crystal; symmetry; functional; elastic Debye temperature θ_D [K]
monoclinic Ru2Ta2C3; C2/m, #12; DFT-r2SCAN; 464.2